Simulation summary

Crystal, Symmetry, Case, Functional, Remark, Result
interstitial O in amorphous In-Ga-Zn oxide (In:Ga:Zn = 4:1:1), -, "at a site where it rests at charge 0 as a peroxide ion, with O bonded to Zn at 2.01 Å, In at 2.21 Å, In at 2.65 Å, and O bonded to In at 2.20 Å, In at 2.26 Å, Fermi level at the conduction band minimum, against ½O2", HISS, "a learned potential made the glass; not checked against measurements, and a related check on crystals missed; a single hole may be bound too weakly; one site in one model; includes a lasting rearrangement of the glass", formation energy at charge -1 -0.16 eV
gas-phase dipolar dissociation e⁻ + TaO → Ta⁺ + O⁻ + e⁻, -, -, CCSD(T)//ωB97X-D3(BJ), not checked against measurements; some of this molecule's thresholds have a large triples correction; an atom's spin-orbit lowering may be too small, thermodynamic energy threshold E_thr at 0 K 14.23 eV
gas-phase reaction MoOCl4 + Si(NH2)(OSiH3)3 → Mo(NHSi(OSiH3)3)(OH)Cl4, -, second reactant: a molecular model of an amino group on oxide; surface modeled: silicon oxynitride, transition-state theory with Eckart tunneling on PBE0-D3(BJ)//ωB97X-D3(BJ) (ωB97X-V for some structures), not checked against measurements, "log10 rate constant (cm3 molecule-1 s-1, 100 °C, high-P limit) -33.8; log10 rate constant (cm3 molecule-1 s-1, 200 °C, high-P limit) -30.3; log10 rate constant (cm3 molecule-1 s-1, 300 °C, high-P limit) -28.0; log10 rate constant (cm3 molecule-1 s-1, 400 °C, high-P limit) -26.3"
"atomic Cl adsorbed on fluorinated monoclinic ZrO2(-111), with 18.0 F per nm²", -, coverage 0.75 per nm², r2SCAN+rVV10, "the surface is metastable, as it has a lower form", "surface deformation energy 0.22 eV; interaction energy (E_int) of the distorted fragments, adsorbate and surface -0.66 eV; nonlocal dispersion contribution to the adsorption energy -0.18 eV; ZPE change on adsorption 0.02 eV; top harmonic vibrational wavenumber of the adsorbate 137 cm-1"
non-crystalline In-Zn oxide of metal composition In:Zn = 1:5, -, "O atom (bonded to 4 Zn; 3.21 Å from the defect) (the lower in shift of 2 such) at an O vacancy (charge 0; the missing O was bonded to 4 Zn; nearest metals Zn at 1.7 Å, Zn at 1.9 Å, Zn at 2.1 Å, Zn at 2.8 Å and Zn at 2.9 Å)", r2SCAN, not checked against measurements; a learned potential made the glass; it may ionize in a larger cell; with the core hole its sign may differ, "O 1s binding energy shift in the initial-state approximation, relative to the O mean in the pristine film -0.30 eV; change in the atom's initial-state O 1s binding energy on introducing the defect -0.04 eV"
TiBr4 adsorbed on the clean Co(0001) surface, -, "coverage 1.19 per nm², intact", r2SCAN+rVV10, -, "net Bader charge of the adsorbate -0.64 e; Φ(with adsorbate) − Φ(without adsorbate) -0.38 eV; adsorbate magnetic moment, Hirshfeld spin analysis, magnitude 0.62 Bohr magnetons"
amorphous In-Ga-Zn oxide (In:Ga:Zn = 5:1:6), -, "O atom (bonded to 1 In and 3 Zn; 3.71 Å from the defect) at an O vacancy (charge 0; the missing O was bonded to 3 In; nearest metals In at 1.3 Å, In at 2.2 Å, In at 3.0 Å, Zn at 3.3 Å and In at 3.3 Å)", HSE06 on r2SCAN geometries, such values missed their lab check; a learned potential made the glass; includes a lasting rearrangement of the glass, ¹⁷O quadrupole coupling constant (C_Q) -1.34 MHz
oxygen interstitial (O_i) in amorphous Ga-Zn oxide with Ga:Zn = 1:5, -, "mean over 3 sites with 5 Zn around the defect's anion, Fermi level at the conduction band minimum, against ½O2", HSE06, "a learned potential made the glass; not checked against measurements, and a related check on crystals missed", formation energy at charge -2 -1.35 eV
FeSi-type PdAl, -, -, PBEsol, not checked against measurements, "square of the Drude plasma energy, (ħω_p)² 16.3 eV²"
amorphous HfO2 with 6.7×10¹⁴ OH/cm², -, "reaction O-H* + Ru(EtCp)2 → O-Ru(EtCp)* + EtCpH (Ru(EtCp)2 = bis(ethylcyclopentadienyl)ruthenium) at a full inhibitor layer of butylphosphonic acid (bound by BuPO3H2 + OH* → PC4H10O3* + H2O; 3.3 per nm²), less one molecule per cell,, 1.19 nm² cell, gas at 10 Pa", transition-state theory on optB88-vdW//r2SCAN+rVV10, not checked against measurements; an unconfirmed saddle; one patch of a glass that a learned potential made; with estimated vibrations, activation energy for reaction out of the adsorbed state from the Arrhenius equation at 250 °C 1.94 eV; log10(k/s⁻¹) from the adsorbed state at 250 °C -6.4; log10 of the reverse rate constant in s⁻¹ at 250 °C 12.2; log10 of the reactive sticking probability at 250 °C -10.0
amorphous In-Ga-Zn oxide (In:Ga:Zn = 2:1:1), -, "O atom (bonded to 1 In, 1 Ga and 1 Zn; 3.55 Å from the defect) at an O vacancy (charge +2; the missing O was bonded to 2 In and 2 Zn; nearest metals Zn at 2.2 Å, Zn at 2.4 Å, In at 2.5 Å, In at 2.7 Å and Ga at 2.9 Å)", r2SCAN, such values missed their lab check; a learned potential made the glass; includes a lasting rearrangement of the glass, ¹⁷O quadrupole coupling constant (C_Q) 5.60 MHz; EFG tensor asymmetry 0.49
4H-SiC, P63mc, "Y on Si's site, on the 2a site with 4 C neighbours at a mean 1.88 Å", G₀W₀@r2SCAN + r2SCAN relaxation energies, less sure for a partly filled d or f shell; the host's gap may be too narrow; not converged with the cell's size; not checked against measurements, acceptor ionization energy (-1/0) 0.95 eV
"amorphous mixed oxide of indium, gallium and zinc in the atomic proportions 1:3:6", -, "O atom (bonded to 2 Ga and 2 Zn at 1.89 to 2.24 Å), defect-free, quenched sample 1", r2SCAN with semicore states, such values missed their lab check; a learned potential made the glass, ¹⁷O quadrupole coupling constant (C_Q) -2.06 MHz
gaseous AlMe(acac), -, name: (acetylacetonato)(methyl)aluminium, ωB97M-V//ωB97X-D3(BJ), -, aluminum 3p content of the orbital vacated by vertical electron removal 40 %; aluminum 3s content of the orbital vacated by vertical electron removal 31 %; carbon 2p content of the orbital vacated by vertical electron removal 12 %; oxygen 2p content of the orbital vacated by vertical electron removal 5 %; fraction of the vertically ionized orbital outside the occupied free-atom shells 7 %; √⟨r²⟩ of the orbital emptied upon vertical ionization 1.9 Å
Pca2₁ ZrO2 with 12.5% Ce on the cation sites, -, "(111) film at -2% biaxial strain, one quasi-random Zr28Ce4O64 cell", r2SCAN, not checked against measurements, "orientationally averaged static dielectric constant, clamped cell 28.5; out-of-plane static dielectric constant at fixed strain 29.5; mean optical dielectric constant 5.29; ε_11^S (static, a = long axis) 22.9; clamped static relative permittivity along b 28.6; ε_33^S (static, polar axis c) 33.9"
aluminum nitride, -, "Pt atom occupying an Al lattice site, charge -3, Pt relaxed off the site, no free-carrier scattering, 1e20 defects/cm³, averaged over directions", PBEsol (partly with r2SCAN force constants) + T-matrix and Boltzmann transport, the same calculation in r2SCAN missed its lab check on dopants that give free carriers; the defect's scattering is probably a little low, "lattice thermal conductivity suppression (1 − κ_L/κ_L,0) at 300 K 78 %; additional thermal resistivity at 300 K 11 m K/kW"
tetragonal Cu3SbSe4, I-42m, r2SCAN structure, HSE06, "its Fermi surface is small, so slight doping could change this greatly", average Fermi velocity 2.71 ×10⁵ m/s
gaseous SnH2(OMe)2⁻, -, "doublet, anion of: dihydridodimethoxotin", ωB97X-D3(BJ), -, θ(O–Sn–O) 172 deg
"initially bare Si0.5Ge0.5(100), with buckled dimers (p(2×2)), after adsorbing 4.9 HCl per nm²", -, 1.23 nm² cell, HSE06//r2SCAN+rVV10, "a rebuilt layer, which a real surface needn't reach; one random arrangement of the alloy; r2SCAN+rVV10 missed its lab check on level shifts", "highest occupied state of the slab's upper half relative to the vacuum level -5.92 eV; lowest unoccupied state in the upper half of the slab, referenced to the vacuum level -3.97 eV"
amorphous Si3N4 with surface densities of 4.3 NH2 and 4.3 NH per nm², -, "reaction N-H* + Ru(EtCp)2 → N-Ru(EtCp)* + EtCpH (Ru(EtCp)2 = bis(ethylcyclopentadienyl)ruthenium) at a full inhibitor layer of dichlorodimethylsilane (bound by SiMe2Cl2 + H* → SiC2H6Cl* + HCl; 2.6 per nm²), 1.16 nm² cell, gas at 10 Pa", transition-state theory on optB88-vdW//r2SCAN+rVV10, not checked against measurements; a higher saddle may lie on the way; an unconfirmed saddle; its edge-sharing tetrahedra may be unusually reactive; one patch of a glass that a learned potential made; the separated products may be too high; the slab has a lower form; with estimated vibrations, "log10 of the net rate per site in s⁻¹ at 150 °C, for this reaction in the absence of competing ones -36.6; log10 of the net rate per site in s⁻¹ at 250 °C, for this reaction in the absence of competing ones -29.9; log10 of the net rate per site in s⁻¹ at 350 °C, for this reaction in the absence of competing ones -25.3"
a-InGaZnO4 model prepared by cooling at 270 K/ps, -, "O atom (bonded to 4 In; 3.51 Å from the defect) at an O vacancy (charge 0; the missing O was bonded to 3 In and 1 Ga; nearest metals In at 1.5 Å, In at 2.1 Å, In at 2.4 Å, Ga at 2.8 Å and In at 3.7 Å)", r2SCAN, such values missed their lab check; a learned potential made the glass, ¹⁷O quadrupole coupling constant (C_Q) -2.17 MHz; EFG tensor asymmetry 0.48
α-aluminium oxide, -, "Sb atom occupying an Al lattice site, charge +1, spin 1/2, about C3 symmetry, nucleus: Al with 6 O at 1.81 to 1.98 Å, 2.93 Å from the atom with the most spin, mean of 3 alike", r2SCAN on HSE06 geometries, this charge is never the stable one, aluminum-27 nuclear quadrupole coupling eQV_zz/h -3.50 MHz; spin-up minus spin-down electron count in the atom's Voronoi cell -0.001 electrons
titanium mononitride, -, "(111) top surface, current along [10-1], single crystal with fully diffuse surfaces", r2SCAN + a Boltzmann size-effect model, not checked against measurements; its bulk resistivity comes from a calculation that missed its lab check, thin-film resistivity at 295 K and 5 nm thickness 23.4 μΩ-cm; thin-film resistivity at 295 K and 10 nm thickness 19.6 μΩ-cm; thin-film resistivity at 295 K and 20 nm thickness 17.9 μΩ-cm
zinc blende Ga0.75Sc0.25N doped with 2.08% B on the cation sites, -, "stress-free, one quasi-random Ga35Sc12BN48 cell", LDA, not checked against measurements, a-axis length 4.525 Å
a free-standing (100) film of 12 cation layers cut from monoclinic (P21/c) Hf0.5Zr0.5O2, -, "Hf and Zr in alternate planes, bare", r2SCAN on r2SCAN+rVV10 geometries, not checked against measurements, surface energy σ (mean of both faces) 1.83 J/m²; relative energy ΔE referenced to monoclinic P21/c bulk 261.8 meV per cation; absolute vacuum-level difference between the two surfaces 0.00 eV
the reaction SiI2* → SiI* + I* on Si-terminated tetragonal WSi2(112), -, -, rev-vdW-DF2, this method missed its lab check; the saddle is mainly another motion than the bond's breaking, transition-state energy relative to the gas-phase reactant -2.42 eV
an extra In atom in porous organosilicate glass (SiCOH) with two methyl groups to three Si, -, "charge +1, mean over cells", r2SCAN, the glass is a bond-switching model, Q_Bader(In) at the saddle point of the migration path 0.89 e; total magnetization at the diffusion saddle point 0 Bohr magnetons; nearest-neighbor distance of In at the transition state of migration 2.53 Å; distortion energy of the amorphous matrix at the saddle point for migration 0.49 eV
gas-phase reaction SnH3(SH) → SnH3 + SH, -, -, a collision-limit estimate on CCSD(T)//PBE0-D3(BJ), not checked against measurements, log10 of an upper bound on the high-pressure rate constant in s⁻¹ at 200 °C -16.5; log10 of an upper bound on the high-pressure rate constant in s⁻¹ at 300 °C -10.7; log10 of an upper bound on the high-pressure rate constant in s⁻¹ at 400 °C -6.6
bare TiSi2 (C54) (001), -, "reaction HfCp2Cl2 → Hf(C5H5)Cl2* + C5H5* (with further changes of bonds; HfCp2Cl2 = dichlorobis(cyclopentadienyl)hafnium), 1.57 nm² cell", r2SCAN+rVV10, other bonds change too; the saddle may be that of another motion; the slab has a lower form, Hf-C interatomic distance at the TS geometry (min. of 5 bonds broken in the reaction) 2.80 Å; longest of the 5 scissile Hf–C bond lengths in the TS geometry 4.76 Å; lower bound on the imaginary frequency of the transition state 43 cm-1; zero-point energy of the transition state less that of the separated reactants -0.07 eV
clean (110) facet of W, -, "HfI4 adsorbed on a full inhibitor layer of (dimethylamino)trimethylsilane (bound by SiMe3(NMe2) → SiC5H14N* + ½ H2; 2.0 per nm²), less one molecule per cell,, 1.48 nm² cell", r2SCAN+rVV10, -, "shortest iodine–tungsten distance, from the molecule to the surface 2.84 Å; shortest hafnium–tungsten distance, from the molecule to the surface 2.73 Å; vertical distance of the precursor's Hf above the undisturbed layer's highest heavy atom -2.6 Å; q_Bader of the adsorbed molecule -0.72 e"
Ir(CH2CHCH2)2(CH2CHCH) adsorbed on Ir(211), -, -, optB88-vdW//rev-vdW-DF2, "the same calculation in rev-vdW-DF2 missed its lab check; some starts fell apart, so it may be short-lived", "energy of formation from Ir(s), CH4(g) and H2(g) 5.32 eV"
the fourth transition state in the aqueous cleavage of the Si-O bond of Si(OH)F2-OSi(OH)3 (a cluster model of SiO2) by water (helped by H3PO4), -, "3 further explicit waters, etchant at 1 mol/L, associative path; at this point: Si-O breaks", ωB97M-V/SMD//B3LYP-D4, -, Wiberg bond index of the Si–O bond to the leaving group 0.21; intrinsic atomic orbital partial charge on the central silicon atom 2.02 e; IAO charge on the leaving O -0.88 e